Computed values

We ran DD-PBE0 on HSE06 geometries on F on O's site in monoclinic HfO2 [P21/c] (charge 0, spin 1/2, on the O site with 3 Hf at a mean 2.08 Å, about C1 symmetry, nucleus: Hf with 7 O at 2.04 to 2.26 Å, 5.66 Å from the atom with the most spin) (remark: hardly checked against measurements for such a metal; the orbital term is left out, and may be large; the isotropic part lacks core polarization) and found that its A_iso(¹⁷⁷Hf) is 17.9 MHz and its axial hyperfine constant b of hafnium-177 with A∥ = a + 2b is -0.44 MHz. We ran PBEsol on rutile TiO2 with 1 Y for Ti and 1 F for O in 8 formula units (lowest arrangement found, stress-free, space group Cm, the ideal rutile cell's axes a ≤ b, single domain at 0 K and fixed strain) (remark: the same calculation in r2SCAN+rVV10 missed its lab check; undoped rutile TiO2 comes out much too soft) and found that its lowest principal static dielectric constant is 24.7, its intermediate principal static relative permittivity is 61.3 and its ε_static (largest eigenvalue) is 97.2. We ran r²SCAN on an O atom (bonded to 1 In and 2 Zn; 3.67 Å from the defect) at interstitial H (charge -1; as a hydroxyl; nearest metals Zn at 2.4 Å, Zn at 2.5 Å, In at 2.6 Å, Zn at 2.7 Å and In at 2.9 Å) in amorphous In-Zn oxide (In:Zn = 1:5) (remark: such values missed their lab check; a learned potential made the glass; it may ionize in a larger cell; metals trap two of the electrons, and in HSE06 such forms are almost never as stable as charge +1) and found that its oxygen-17 quadrupolar coupling C_Q is 3.78 MHz and its electric-field-gradient (EFG) asymmetry η is 0.73. We ran scalar-relativistic r²SCAN on an isolated pair of neutral N and Mn atoms (lowest electronic state found, spin-unrestricted) and found that its ⟨S^2⟩ at 0.4 Å separation is 0.00, its ⟨S^2⟩ at 0.45 Å separation is 0.00, its ⟨S^2⟩ at 0.5 Å separation is 2.00, its ⟨S^2⟩ at 0.6 Å separation is 2.00, its ⟨S^2⟩ at 0.7 Å separation is 2.00 and its ⟨S^2⟩ at 0.8 Å separation is 2.00. When substitutional Mn on Al sites at the Σ3 (112)[11̄0] STGB in CsCl-structured NiAl (with 2.49 solute atoms per square nanometre) is calculated with LDA + Landauer transport (remark: the same calculation in r2SCAN missed its lab check on pure metals' clean boundaries; the functionals differ widely on the added resistance; what a magnetic solute adds depends strongly on the functional; may not be converged), the additional specific resistance due to the solute is 0.152 fΩ m², the area-specific resistance is 0.425 fΩ m², the mean electron reflectivity is 30.9 % and the Landauer conductance per unit area is 0.7265 ×10¹⁵ S/m². When N on Si's site in beta-MoSi2 [P6222] is calculated with r²SCAN, the shortest N–Si bond length, q = -1 is 1.72 Å, the nitrogen displacement from the lattice site in the -1 charge state is 1.20 Å, the shortest N–Si bond length, q = -5 is 1.74 Å and the nitrogen displacement from the lattice site in the -5 charge state is 1.74 Å. We ran ωB97M-V/SMD//B3LYP-D4 with no outer waters on the aqueous conversion of [VF4(H2O)2]⁻ (octahedral, triplet) to [VF4(H2O)]⁻ (trigonal bipyramidal, triplet) (H₂O(l) used to balance the equation) (remark: not checked against measurements) and found that its standard Gibbs energy difference (products − reactants) at 25 °C is 11.2 kJ/mol. We ran transition-state theory on rev-vdW-DF2//r²SCAN+rVV10 on the reaction O-H* + Hf(MeCp)2Me2 → O-Hf(MeCp)Me2* + MeCpH (Hf(MeCp)2Me2 = dimethylbis(methylcyclopentadienyl)hafnium) on amorphous Al2O3 with 7.2 OH per nm² (2.22 nm² cell, gas at 10 Pa) (remark: this method missed its lab check on sticking probabilities; includes a surface proton's move; one patch of a glass that a learned potential made; the slab has a lower form; with estimated vibrations) and found that its log10 of net reaction events per site per second at 150 °C, disregarding competing reactions is -3.2, its log10 of net reaction events per site per second at 250 °C, disregarding competing reactions is -3.2, its log10 of net reaction events per site per second at 350 °C, disregarding competing reactions is -3.2 and its log10 of net reaction events per site per second at 450 °C, disregarding competing reactions is -3.1. When the reaction RuCp2 → C10H9Ru* + H* (by C-H scission; RuCp2 = bis(cyclopentadienyl)ruthenium) at a full inhibitor layer of butylphosphonic acid (bound by BuPO3H2 → PC4H10O3* + ½ H2; 5.7 per nm²) on clean Ru(0001) (in-plane cell area 1.57 nm², pressure of the gas 10 Pa) is calculated with transition-state theory on optB88-vdW//r²SCAN+rVV10 (remark: not checked against measurements; a structure isn't fully relaxed; an inhibitor lifts off the surface, over an unknown barrier; from a constrained structure, not a true saddle; includes a rearrangement of the surface; the inhibitors move aside, over an unknown barrier; the reference layer relaxed to a lower form; with estimated vibrations), the Arrhenius parameter E_a for the rate constant from the adsorbed state at 250 °C is 5.04 eV, the log10 of the rate constant from the adsorbed state in s⁻¹ at 250 °C is -36.5 and the log10 of the probability of reaction per gas-surface collision at 250 °C is -45.9. We ran transition-state theory on ωB97M(2)//PBE0-D3(BJ) on the gas-phase reaction Se(OMe)2 + NH3 → Se(NH2)(OMe) + MeOH (remark: not checked against measurements; the barrier from the reactants' complex may be much higher) and found that its log10 of the pseudo-first-order rate constant in s⁻¹ at 100 Pa of co-reactant and 200 °C is -13.4, its log10 of the pseudo-first-order rate constant in s⁻¹ at 100 Pa of co-reactant and 300 °C is -10.6 and its log10 of the pseudo-first-order rate constant in s⁻¹ at 100 Pa of co-reactant and 400 °C is -8.7. We ran r²SCAN + SOC on L12 Pt₃Ti [Pm3̄m] (structure optimized with r2SCAN) and found that its ρ₀ × λ, isotropic constant electron mean free path is 41.1 ×10⁻¹⁶ Ω m². When gaseous SiBrI2 (name: bromodiiodosilyl radical) is calculated with ωB97M-V without VV10//ωB97X-D3(BJ) (remark: not checked against measurements), the electronic contribution to the mean static polarizability is 18.3 Å3. When the point defect Tiᵢ in YAG (Al₅Y₃O₁₂) [Ia3̄d] is calculated with HSE06 (remark: a lower state may be missing; a charge may not be stable; the carriers may be the host's own; a further charge may be stable; this method missed its lab check), the lower limit of the stable charge states is -2 e. When an isolated slab with 6 metal-atom layers built from bulk P42/nmc Hf₀.₅Zr₀.₅O₂ in the (001) orientation (indexed on a 3.6 × 3.6 × 5.2 Å cell, Hf and Zr in alternate planes, at +3% biaxial strain, bare, held to its symmetry) is calculated with PBEsol on r²SCAN+rVV10 geometries (remark: not checked against measurements; keeps its phase only while its symmetry is held), the surface energy per unit area (mean of both faces, relative to the equally strained crystal) is 1.4 J m⁻², the relative energy (unstrained monoclinic P21/c bulk taken as zero) is 609.8 meV per cation and the absolute electrostatic potential energy difference between the vacuum regions on either side of the slab is 0.00 eV. We ran r²SCAN with HSE06 band edges + a polaron self-interaction correction on Ba on Zn's site in ZnInGaO4 [R3m] (remark: the host's gap may be too narrow) and found that its (0/+1) donor level above the valence band is 0.41 eV and its (0/+1) donor level below the conduction band is 2.62 eV. When a Ga atom (bonded to 4 O; 3.56 Å from the defect) at interstitial H (charge -1; as H on metal; nearest metals Zn at 1.7 Å, Ga at 1.7 Å, Zn at 3.1 Å, Ga at 3.2 Å and Zn at 3.2 Å) in amorphous gallium zinc oxide with an atomic Ga:Zn ratio of 5:1 is calculated with r²SCAN (remark: not checked against measurements; a learned potential made the glass; usually not the lowest form at this charge; includes a lasting rearrangement of the glass; without the cell's charged background, about 0.2 eV higher per unit of positive charge; with the core hole its sign may differ), the Ga 1s BE shift (initial state only) vs. mean Ga BE of the defect-free film is -0.10 eV and the Ga 1s binding energy shift without final-state effects, relative to the same atom in the absence of the defect is -0.07 eV. When thermal ALD of CoAl on Al/Co-terminated CoAl(110) from CoCp2, then AlH3(N(CH3)3) (doses: 10 Pa for 2 s then 100 Pa for 10 s, with 5 s purges) is calculated with a mean-field microkinetic model on RPBE//rev-vdW-DF2 (worse than guessing on published processes) (remark: this model missed its lab check; the model has no sink for the precursor's carbon, so any that stays limits growth; the cycles deposit an excess of the co-reactant's metal, with solid C favoured; the co-reactant alone keeps depositing its own metal), the net number of Al atoms deposited per unit area per cycle at 300 °C is 2.1e+06 atoms/nm², the net number of Co atoms deposited per unit area per cycle at 300 °C is 0.014 atoms/nm², the net number of Al atoms deposited per unit area per cycle at 400 °C is 1.1e+07 atoms/nm² and the net number of Co atoms deposited per unit area per cycle at 400 °C is 0.021 atoms/nm². When a regular O atom (as a self-trapping site) near the interface of amorphous HfO2 on amorphous In3GaZn2O8 (d = 5.3 Å from interface 2 into a-HfO₂, local coordination 2 × Hf) is calculated with HSE06 (remark: one site in one model; the glass itself may hold the carrier; the carrier is trapped on other atoms nearby; this method missed its lab check; includes rebonding), the vertical trap level E_T − E_V(a-In₃GaZn₂O₈) for charge +1 → 0 is 2.26 eV, the relaxation energy after the vertical transition from charge +1 to 0 is 1.57 eV and the mass-weighted distortion ΔQ (+1/0) is 6.7 amu^½ Å. When the point defect F_O in cubic Sc₂O₃ [Ia3̄] is calculated with HSE06 (remark: this method missed its lab check), the highest stable defect charge state is 1 e and the lower limit of the stable charge states is -1 e. When one CH4 molecule in a-C:H network whose H atomic fraction is 36% (represented by C₉₆H₅₄) (one cell's permeation bottleneck, inside a ring of 28 C, center 1.35 Å from the nearest original glass atom position, tightest contact 1.75 Å from H to H) is calculated with PBE0-D3(BJ) on r²SCAN+rVV10 geometries (remark: not checked against measurements; the glass is a bond-switching model), the E_a for permeation (highest transition state on the easiest route through the glass vs. the free gas) is 2.33 eV and the E_a for diffusion (highest transition state on the easiest route through the glass vs. the most stable site) is 1.96 eV. We ran transition-state theory on PBEsol with r²SCAN+rVV10's prefactor on a single S adatom on Cu(111) (remark: the same calculation in r2SCAN+rVV10 missed its lab check on barriers) and found that its adatom hop rate per path along the easy diffusion direction at 25 °C is 7.9e+09 s⁻¹, its adatom hop rate per path along the easy diffusion direction at 100 °C is 2.8e+10 s⁻¹ and its adatom hop rate per path along the easy diffusion direction at 250 °C is 1.2e+11 s⁻¹. We ran harmonic transition-state theory on r²SCAN+rVV10//rev-vdW-DF2 on TiF₂* dissociation to TiF* + F* on the TiN(100) surface exposing both N and Ti (remark: the same calculation in rev-vdW-DF2 missed its lab check on barriers) and found that its log10(k_f/s⁻¹) at 200 °C is -4.3, its log10(k_f/s⁻¹) at 300 °C is -1.2, its log10(k_f/s⁻¹) at 400 °C is 1.0 and its log₁₀(k_−1/s⁻¹), reverse step, per site with θ = 1 for each reacting adsorbate, T = 300 °C is 12.3. We ran transition-state theory on r²SCAN+rVV10 on tetraisopropoxohafnium adsorbed on a full inhibitor layer of acetic acid (bound by AcOH → C2H3O2* + ½ H2; 7.4 per nm²) on clean W(110) (lateral cell area: 1.48 nm²) (remark: not checked against measurements; with estimated vibrations) and found that its Arrhenius E_a for molecular desorption at 250 °C is 0.79 eV, its log10 of the prefactor of molecular desorption in s⁻¹ at 250 °C is 19.9, its lg(k_des/s⁻¹), molecular desorption, T = 150 °C is 10.4 and its lg(k_des/s⁻¹), molecular desorption, T = 250 °C is 12.3. When the gas-phase abstraction Ru(C2H5)Cp(CO)2 + H → Ru(C2H4)Cp(CO)2 + H2 is calculated with PBE0-D3(BJ)//ωB97X-D3(BJ) (remark: the same calculation in ωB97M-V missed its lab check on transition metals' reaction enthalpies), the ΔH_rxn at 298 K is -47.6 kJ/mol. When a Zn atom (with a share of the trapped electrons; neighbours O at 1.97, 1.97 and 2.17 Å; nearest metal Zn at 2.53 Å; 2.25 Å from the defect) at an O vacancy (charge 0; the missing O was bonded to 4 Zn; nearest metals Zn at 1.5 Å, Zn at 1.6 Å, Zn at 2.3 Å, Zn at 2.4 Å and Zn at 3.6 Å) in amorphous gallium zinc oxide with an atomic Ga:Zn ratio of 1:5 is calculated with HSE06 on r²SCAN geometries (remark: such values missed their lab check; a learned potential made the glass), the ⁶⁷Zn NQCC (C_Q) is 17.6 MHz and the electric-field-gradient (EFG) asymmetry η is 0.78. When interstitial W in ZnTe [F-43m] is calculated with r²SCAN+rVV10 with HSE06 band edges (remark: a lower state may be missing; such peaks were too low in GaN), the PL peak position for radiative hole capture by the 0 charge state is 1.16 eV. When one Mo atom on a perfect, vacancy-free 1H-NbS₂ ML sheet (freestanding) (where the adatom comes to rest) is calculated with rev-vdW-DF2 (remark: the spin state depends on the k-mesh), the Hirshfeld moment on Mo is 0.10 μ_B and the N↑ − N↓ is 0.75 μ_B. We ran r²SCAN-D4/SMD//B3LYP-D4 on SiH₂(OH)–Ge(SiH₃)₃ + H2O (aqueous Si–Ge cleavage, SiGe cluster model) (3 additional explicit water molecules, pure water, direct pathway without an adduct, not the lowest path found) (remark: this method missed its lab check; ωB97M-V's barriers for Ge and SiGe are far above those from measured etch rates) and found that its Gibbs free energy of activation ΔG‡ at 25 °C for the greatest climb from the reactants or any previously reached minimum is 49.8 kJ/mol. When the gas-phase dissociation AuMe(CNMe) → Au(CNMe) + CH3 (CNMe: methyl isocyanide) is calculated with PBE0-D3(BJ)//ωB97X-D3(BJ) (remark: not checked against measurements), the D_0 is 3.45 eV. We ran B3LYP-D4/C-PCM on the first transition state in the aqueous cleavage of the Si-O bond of Si(OSiH3)(OH)2-OSiH3 (a cluster model of SiO2) by water (helped by acetic acid) (3 further explicit waters, etchant at 1 mol/L, associative path; at this point: Si-O forms) and found that its Si-O bond distance (bond to the leaving group) is 1.704 Å, its imaginary-mode frequency ν_i (magnitude) is 107 1/cm, its forming Si–O bond distance is 2.241 Å and its angle of the bond being formed to the leaving-group bond is 177 deg. When the etch step *Ge + *OH + HF(g) → *Ge-F + H2O(g) (HF turning OH into H2O; once the site has reacted with 1 HF) on bare rutile GeO2(110) (1.07 nm² cell) is calculated with ωB97M-V//r²SCAN+rVV10 (remark: not checked against measurements; sensitive to the slab's thickness), the E_ads of the reactant prior to reaction (more negative = stronger binding) is -0.60 eV, the net reaction energy including product desorption, relative to the separated reactants is 1.54 eV, the ΔE_rxn (separated reactants → separated products, most favourable site found) is 0.30 eV and the ΔE_rxn (separated reactants → adsorbed products, before desorption) is -0.59 eV. We ran RPBE//rev-vdW-DF2 on the reaction 1/2 [Cu(Me-amd)]2(g) + [AlCl3]2(g) + 5/2 H2(g) → CuAl2(s) + CH3CHNCH3(g) + HCN(g) + 6 HCl(g) (Me-amd: N,N'-dimethylacetamidinate) (remark: this method missed its lab check, putting depositions too far uphill) and found that its electronic contribution to the reaction energy is 7.22 eV, its ΔG at 200 °C with each gas at 1 bar is 3.99 eV, its ΔG at 300 °C with each gas at 1 bar is 3.38 eV and its ΔG at 400 °C with each gas at 1 bar is 2.77 eV.